Computed values

When an O vacancy near the interface of monoclinic HfO2(001) on amorphous SiO2 (3.5 Å into the monoclinic HfO2 from interface 2, at a site bonded to 3 Hf) is calculated with HSE06 (remark: one site in one model; shallow levels aren't counted; the defect moves or rebonds away from this site; a nearby site is lower; a lower state of another sort isn't counted), the stable charge with the Fermi level at the VBM of monoclinic HfO2 is 2 e and the stable charge with the Fermi level at the CBM of monoclinic HfO2 is -2 e. When an In atom (bonded to 5 O and 1 H; to 6 O without the defect; 2.03 Å from the defect) at an O vacancy holding one H (charge -1; as H on metal; the missing O was bonded to 2 In and 2 Zn; nearest metals Zn at 1.6 Å, Zn at 2.2 Å, In at 2.3 Å, In at 2.6 Å and Zn at 3.1 Å) in amorphous InGaZnO4 is calculated with r2SCAN (remark: such values missed their lab check, which had only other elements; a learned potential made the glass; it may ionize in a larger cell; metals trap two of the electrons, and in HSE06 such forms are almost never as stable as charge +1; includes a lasting rearrangement of the glass), the quadrupole coupling C_Q of ¹¹⁵In is 245 MHz and the field-gradient asymmetry η is 0.42. We ran CCSD(T)//ωB97X-D3(BJ) on the gas-phase ion-pair formation e⁻ + C2N2 → CN⁺ + CN⁻ + e⁻ (parent molecule: cyanogen) (remark: not checked against measurements) and found that its thermochemical threshold energy at 0 K is 15.98 eV. We ran LAK on r²SCAN geometries on an O atom (bonded to 4 Ga at 1.90 to 2.10 Å) in amorphous Ga2O3 (a-Ga2O3) (pristine, quenched model 1) (remark: such values missed their lab check; a learned potential made the glass) and found that its quadrupole coupling C_Q of ¹⁷O is -4.21 MHz. We ran rev-vdW-DF2 on atomic Al adsorbed on Al-terminated θ-CuAl2(001) precovered with 10.9 O per nm² (in-plane cell area 1.46 nm²) (remark: the surface itself rearranges; the layer has a lower arrangement that the search missed; may include a further rebuilding of the surface) and found that its net Bader charge on the adsorbate is 2.36 e, its work function change on adsorption is -0.09 eV and its highest harmonic wavenumber of the adsorbate is 559 cm-1. When RuAl (CsCl prototype) with Al replaced by Ni at the Σ5 [001](310) STGB (3.55 solute atoms/nm²) is calculated with r²SCAN + Landauer transport (remark: this method missed its lab check on pure metals' clean boundaries; what a magnetic solute adds depends strongly on the functional; the functionals differ on the solute's moment; may not be converged), the specific resistance of one spin channel alone (spin up) is 5.19 fΩ m² and the specific resistance of one spin channel alone (spin down) is 4.98 fΩ m². When Se on Ge's site in free-standing monolayer GeSe (puckered) is calculated with HSE06, the highest stable charge is 0.00 e and the lowest stable charge is -2 e. We ran HSE06 on r²SCAN geometries on Sn on Sb's site at the intrinsic stacking fault on (111) in GaSb in F-43m (charge -1) (remark: not checked against measurements) and found that its segregation energy (on the site nearest the fault plane, negative if bound, from the side of the polar fault on which the guest's energy is lower) is 0.028 eV and its segregation energy (on the lowest site near the fault, negative if bound, from the side of the polar fault on which the guest's energy is lower) is 0.008 eV.